PdTaNbS6 in Cm, sheet, 2 layers by r²SCAN+rVV10 → density of states within about 0.2 eV of the Fermi energy 0.144 states/eV per atom